Q: What does MACE-MPA-0 (machine-learned potential) give for Mg2SiO4 in Fd-3m?
A: The formation energy is -2.89 eV/atom.
Measurements on Mg2SiO4 (Fd-3m) find a formation enthalpy of -3.18 eV/atom (spinel, 298 K).

Task: estimate the PET-OMat-S (machine-learned potential) result for As3 Cs1 Hg4 in P4/mmm, no. 123.
Answer: formation energy 0.01 eV/atom